DFT results

Formula, Symmetry, System, Method, Remark, Result
AlAsGaP, R3m, p-type transport, r²SCAN + spin-orbit coupling, -, Seebeck coefficient at 300 K (doping 1e+18 per cm³) 464 μV/K; Seebeck coefficient at 300 K (doping 1e+19 per cm³) 279 μV/K; Seebeck coefficient at 300 K (doping 1e+20 per cm³) 135 μV/K; Seebeck coefficient at 300 K (doping 1e+21 per cm³) 51 μV/K
lutetium oxide (Lu2O3), R-3c, p-type transport, r²SCAN + spin-orbit coupling, -, Seebeck coefficient at 300 K (doping 1e+18 per cm³) 668 μV/K; Seebeck coefficient at 300 K (doping 1e+19 per cm³) 471 μV/K; Seebeck coefficient at 300 K (doping 1e+20 per cm³) 282 μV/K; Seebeck coefficient at 300 K (doping 1e+21 per cm³) 132 μV/K
tricadmium silicate (Cd3SiO5), P4/nmm, n-type carriers, r²SCAN + spin-orbit coupling, -, Seebeck coefficient at 300 K (doping 1e+18 per cm³) -330 μV/K; Seebeck coefficient at 300 K (doping 1e+19 per cm³) -150 μV/K; Seebeck coefficient at 300 K (doping 1e+20 per cm³) -41 μV/K
monoclinic copper germanium sulfide, Cc, n-type carriers, r²SCAN + spin-orbit coupling, "The undoped crystal's own electrons and holes change the coefficient by 10 μV/K or more up to 10¹⁸ per cm³ at 600 K and up to 10¹⁹ at 900 K, and the second set's often at heavier doping and lower temperature too. Those values hang on the gap, and on giving electrons and holes the same relaxation time. r2SCAN usually makes a gap too narrow. HSE06 gives these bands a gap of 1.20 eV", Seebeck coefficient at 300 K (doping 1e+18 per cm³) -247 μV/K; Seebeck coefficient at 300 K (doping 1e+19 per cm³) -97 μV/K; Seebeck coefficient at 300 K (doping 1e+20 per cm³) -76 μV/K; Seebeck coefficient at 300 K (doping 1e+21 per cm³) -42 μV/K
sulvanite-type Cu3TaSe4, P-43m, electrons, r²SCAN + spin-orbit coupling, -, Seebeck coefficient at 300 K (doping 1e+18 per cm³) -628 μV/K; Seebeck coefficient at 300 K (doping 1e+19 per cm³) -430 μV/K; Seebeck coefficient at 300 K (doping 1e+20 per cm³) -235 μV/K; Seebeck coefficient at 300 K (doping 1e+21 per cm³) -76 μV/K
cesium tin(IV) iodide double perovskite, -, p-type transport, HSE06 + spin-orbit coupling, -, Seebeck coefficient at 300 K (doping 1e+18 per cm³) 529 μV/K; Seebeck coefficient at 300 K (doping 1e+19 per cm³) 333 μV/K; Seebeck coefficient at 300 K (doping 1e+20 per cm³) 155 μV/K; Seebeck coefficient at 300 K (doping 1e+21 per cm³) 67 μV/K
silver vanadium phosphorus oxide (Ag2VO2(PO4)), C2/m, n-type carriers, r²SCAN + spin-orbit coupling, "The electrons are so heavy that they may hop rather than move in bands, which the calculation assumes", Seebeck coefficient at 300 K (doping 1e+18 per cm³) -759 μV/K; Seebeck coefficient at 300 K (doping 1e+19 per cm³) -560 μV/K; Seebeck coefficient at 300 K (doping 1e+20 per cm³) -361 μV/K; Seebeck coefficient at 300 K (doping 1e+21 per cm³) -156 μV/K
Lu3O7Ta, C2221, p-type transport, r²SCAN + spin-orbit coupling, -, Seebeck coefficient at 300 K (doping 1e+18 per cm³) 611 μV/K; Seebeck coefficient at 300 K (doping 1e+19 per cm³) 414 μV/K; Seebeck coefficient at 300 K (doping 1e+20 per cm³) 229 μV/K; Seebeck coefficient at 300 K (doping 1e+21 per cm³) 107 μV/K
Sr6SbP3, P21/m, holes, HSE06 + spin-orbit coupling, -, Seebeck coefficient at 300 K (doping 1e+18 per cm³) 580 μV/K; Seebeck coefficient at 300 K (doping 1e+19 per cm³) 382 μV/K; Seebeck coefficient at 300 K (doping 1e+20 per cm³) 186 μV/K; Seebeck coefficient at 300 K (doping 1e+21 per cm³) 6 μV/K
Rb2NiF6, Fm-3m, electrons, r²SCAN+U + spin-orbit coupling, "The electrons are so heavy that they may hop rather than move in bands, which the calculation assumes", Seebeck coefficient at 300 K (doping 1e+18 per cm³) -741 μV/K; Seebeck coefficient at 300 K (doping 1e+19 per cm³) -543 μV/K; Seebeck coefficient at 300 K (doping 1e+20 per cm³) -346 μV/K; Seebeck coefficient at 300 K (doping 1e+21 per cm³) -160 μV/K
barium tellurite (BaTeO3), P21/m, p-type transport, r²SCAN + spin-orbit coupling, -, Seebeck coefficient at 300 K (doping 1e+18 per cm³) 705 μV/K; Seebeck coefficient at 300 K (doping 1e+19 per cm³) 507 μV/K; Seebeck coefficient at 300 K (doping 1e+20 per cm³) 309 μV/K; Seebeck coefficient at 300 K (doping 1e+21 per cm³) 115 μV/K
beta-molybdenum disilicide, -, p-type transport, HSE06 + spin-orbit coupling, -, Seebeck coefficient at 300 K (doping 1e+18 per cm³) 497 μV/K; Seebeck coefficient at 300 K (doping 1e+19 per cm³) 302 μV/K; Seebeck coefficient at 300 K (doping 1e+20 per cm³) 127 μV/K; Seebeck coefficient at 300 K (doping 1e+21 per cm³) 36 μV/K
Al5C3N, P63/mmc, p-type transport, r²SCAN + spin-orbit coupling, -, Seebeck coefficient at 300 K (doping 1e+18 per cm³) 642 μV/K; Seebeck coefficient at 300 K (doping 1e+19 per cm³) 444 μV/K; Seebeck coefficient at 300 K (doping 1e+20 per cm³) 250 μV/K; Seebeck coefficient at 300 K (doping 1e+21 per cm³) 91 μV/K
α-sodium monouranate, -, p-type transport, HSE06 + spin-orbit coupling, -, Seebeck coefficient at 300 K (doping 1e+18 per cm³) 649 μV/K; Seebeck coefficient at 300 K (doping 1e+19 per cm³) 451 μV/K; Seebeck coefficient at 300 K (doping 1e+20 per cm³) 257 μV/K; Seebeck coefficient at 300 K (doping 1e+21 per cm³) 90 μV/K
GaMgTm, P-62m, n-type carriers, HSE, -, Seebeck coefficient at 300 K (doping 1e+18 per cm³) -16 μV/K; Seebeck coefficient at 300 K (doping 1e+19 per cm³) -16 μV/K; Seebeck coefficient at 300 K (doping 1e+20 per cm³) -17 μV/K; Seebeck coefficient at 300 K (doping 1e+21 per cm³) -15 μV/K
cubic strontium stannate, Pm-3m, n-type carriers, HSE06 + spin-orbit coupling, -, Seebeck coefficient at 300 K (doping 1e+18 per cm³) -306 μV/K; Seebeck coefficient at 300 K (doping 1e+19 per cm³) -130 μV/K; Seebeck coefficient at 300 K (doping 1e+20 per cm³) -33 μV/K
hexagonal Pd2Ge, P-62m, holes, HSE06 + spin-orbit coupling, -, Seebeck coefficient at 300 K (doping 1e+18 per cm³) 3 μV/K; Seebeck coefficient at 300 K (doping 1e+19 per cm³) 3 μV/K; Seebeck coefficient at 300 K (doping 1e+20 per cm³) 3 μV/K; Seebeck coefficient at 300 K (doping 1e+21 per cm³) 3 μV/K
ZnTiTeO6, P-31c, holes, HSE06 + spin-orbit coupling, -, Seebeck coefficient at 300 K (doping 1e+18 per cm³) 800 μV/K; Seebeck coefficient at 300 K (doping 1e+19 per cm³) 602 μV/K; Seebeck coefficient at 300 K (doping 1e+20 per cm³) 404 μV/K; Seebeck coefficient at 300 K (doping 1e+21 per cm³) 208 μV/K
KNaO4S, P3m1, p-type transport, r²SCAN + spin-orbit coupling, "The holes are so heavy that they may hop rather than move in bands, which the calculation assumes", Seebeck coefficient at 300 K (doping 1e+18 per cm³) 813 μV/K; Seebeck coefficient at 300 K (doping 1e+19 per cm³) 615 μV/K; Seebeck coefficient at 300 K (doping 1e+20 per cm³) 416 μV/K; Seebeck coefficient at 300 K (doping 1e+21 per cm³) 216 μV/K
CdK2O6Se2, R-3m, p-type transport, r²SCAN + spin-orbit coupling, "The holes are so heavy that they may hop rather than move in bands, which the calculation assumes", Seebeck coefficient at 300 K (doping 1e+18 per cm³) 794 μV/K; Seebeck coefficient at 300 K (doping 1e+19 per cm³) 595 μV/K; Seebeck coefficient at 300 K (doping 1e+20 per cm³) 397 μV/K; Seebeck coefficient at 300 K (doping 1e+21 per cm³) 195 μV/K
La2Te2S, Cmc21, electrons, HSE06 + spin-orbit coupling, -, Seebeck coefficient at 300 K (doping 1e+18 per cm³) -414 μV/K; Seebeck coefficient at 300 K (doping 1e+19 per cm³) -222 μV/K; Seebeck coefficient at 300 K (doping 1e+20 per cm³) -77 μV/K; Seebeck coefficient at 300 K (doping 1e+21 per cm³) -10 μV/K
N11Si6Y3, P4bm, n-type carriers, HSE06 + spin-orbit coupling, -, Seebeck coefficient at 300 K (doping 1e+18 per cm³) -652 μV/K; Seebeck coefficient at 300 K (doping 1e+19 per cm³) -454 μV/K; Seebeck coefficient at 300 K (doping 1e+20 per cm³) -261 μV/K; Seebeck coefficient at 300 K (doping 1e+21 per cm³) -91 μV/K
InIrLi2, F-43m, p-type transport, HSE06 + spin-orbit coupling, -, Seebeck coefficient at 300 K (doping 1e+18 per cm³) -4 μV/K; Seebeck coefficient at 300 K (doping 1e+19 per cm³) -4 μV/K; Seebeck coefficient at 300 K (doping 1e+20 per cm³) -4 μV/K; Seebeck coefficient at 300 K (doping 1e+21 per cm³) -4 μV/K
Ba5SrTe6, C2/m, electrons, r²SCAN + spin-orbit coupling, -, Seebeck coefficient at 300 K (doping 1e+18 per cm³) -488 μV/K; Seebeck coefficient at 300 K (doping 1e+19 per cm³) -293 μV/K; Seebeck coefficient at 300 K (doping 1e+20 per cm³) -119 μV/K; Seebeck coefficient at 300 K (doping 1e+21 per cm³) -26 μV/K